First-principles data

the gas-phase reaction SiMe3(OEt) → SiMe3(OH) + C2H4 was studied in ωB97M(2)//PBE0-D3(BJ) (remark: not checked against measurements), where its reaction enthalpy at 298 K equals 58.4 kJ/mol.
Within CCSD(T)//PBE0-D3(BJ), the gas-phase reaction MoH2(EtCp)2 → MoH2(EtCp) + EtCp (remark: not checked against measurements; a ground state's spin is unsure) is found to have a reaction enthalpy at 298 K of 522.3 kJ/mol.
the gas-phase reaction IrCl(PF3)2 + NH3 → Ir(NH2)(PF3)2 + HCl was studied in PBE0-D3(BJ) (remark: not checked against measurements), where its reaction enthalpy at 298 K equals 54.9 kJ/mol and its reaction entropy at 298 K and 1 bar equals -9 J/(mol K).
the gas-phase reaction SiH2Cl2 + H2O → SiH2Cl(OH) + HCl was studied in ωB97M-V//PBE0-D3(BJ), where its reaction enthalpy at 298 K equals -8.3 kJ/mol, its Gibbs energy of reaction at 298 K and 1 bar equals -10 kJ/mol, its Gibbs energy of reaction at 500 K and 1 bar equals -12 kJ/mol and its Gibbs energy of reaction at 700 K and 1 bar equals -13 kJ/mol.
SiH2I2 + SiH2 → SiH2ISiH2I (insertion, gas phase) was studied in PW6B95-D3(BJ)//ωB97X-D3(BJ), where its reaction enthalpy at 298 K equals -240.9 kJ/mol.
Within CCSD(T)//PBE0-D3(BJ), the gas-phase reaction YCp3 + H2O → YCp2(OH) + CpH (remark: not checked against measurements) is found to have a reaction enthalpy at 298 K of 25.0 kJ/mol.
Within r²SCAN-D4//ωB97X-D3(BJ), the gas-phase reaction NbBr5 + HI → NbBr4I + HBr (remark: the same calculation in ωB97M-V missed its lab check on transition metals' reaction enthalpies) is found to have a reaction enthalpy at 298 K of 9.1 kJ/mol.
the gas-phase reaction TaCl4(NEt2) → TaCl4(NHEt) + C2H4 was studied in ωB97M(2)//PBE0-D3(BJ) (remark: not checked against measurements), where its reaction enthalpy at 298 K equals 87.0 kJ/mol.
the gas-phase reaction Zn(OEt)2 + HF → ZnF(OEt) + EtOH was studied in ωB97M(2)//PBE0-D3(BJ) (remark: not checked against measurements), where its reaction enthalpy at 298 K equals -30.1 kJ/mol.
Within ωB97M-V//ωB97X-D3(BJ), RhCl(PF3)2 + NH3 → RhH(NH2)Cl(PF3)2 (gas phase, oxidative addition) (remark: this method missed its lab check on transition metals' reaction enthalpies) is found to have a reaction enthalpy at 298 K of 22.2 kJ/mol, a Gibbs energy of reaction at 100 °C and 1 bar of 79.1 kJ/mol, a Gibbs energy of reaction at 200 °C and 1 bar of 94.1 kJ/mol, a Gibbs energy of reaction at 300 °C and 1 bar of 108.9 kJ/mol and a Gibbs energy of reaction at 400 °C and 1 bar of 123.4 kJ/mol.
the gas-phase reaction Si3H8 → SiH3SiH + SiH4 was studied in r²SCAN+rVV10//PBE0-D3(BJ), where its reaction enthalpy at 298 K equals 246.0 kJ/mol.
Within ωB97M(2)//PBE0-D3(BJ), the gas-phase reaction SiH3(tBu) → SiH4 + Me2C=CH2 (remark: not checked against measurements) is found to have a reaction enthalpy at 298 K of 100.5 kJ/mol.
the gas-phase reaction AlH2Cp → AlHCp + H was studied in r²SCAN+rVV10//PBE0-D3(BJ) (remark: not checked against measurements), where its reaction enthalpy at 298 K equals 314.8 kJ/mol.
Within PBE0-D3(BJ), the gas-phase reaction ZrEt4 → ZrHEt3 + C2H4 (remark: not checked against measurements) is found to have a reaction enthalpy at 298 K of 127.8 kJ/mol and a reaction entropy at 298 K and 1 bar of 126 J/(mol K).
Within PW6B95-D3(BJ)//ωB97X-D3(BJ), the gas-phase protolysis Ir(acac)(cod) + N2H4 → Ir(NH2NH)(cod) + Hacac (Hacac: acetylacetone (enol), acac: acetylacetonate, cod: 1,5-cyclooctadiene) (remark: the same calculation in ωB97M-V missed its lab check on transition metals' reaction enthalpies) is found to have a reaction enthalpy at 298 K of 104.0 kJ/mol.
the gas-phase reaction Ir(MeCp)(chd) → Ir(chd) + MeCp (chd: 1,3-cyclohexadiene) was studied in CCSD(T)//PBE0-D3(BJ) (remark: not checked against measurements), where its reaction enthalpy at 298 K equals 524.6 kJ/mol.